First-principles data

## Cs₂GeCl₆ (111) surface in Fm3̄m
band alignment (HSE06, as a correction to r2SCAN+rVV10) results
HSE06 min(CBO, VBO) vs. GaAs: -0.11 eV
ΔEc relative to GaAs (HSE06): -0.11 eV
hole barrier height Φh from GaAs (HSE06): 2.13 eV

## Y(TeO₃)F (100) surface in P2₁/m
band alignment (HSE06, as a correction to r2SCAN+rVV10) results
HSE06 min(CBO, VBO) vs. GaAs: 0.77 eV
electron injection barrier from GaAs at the most stable face (HSE06): 0.77 eV
hybrid-functional (HSE06) hole barrier ΔEv from GaAs for the most stable surface: 2.20 eV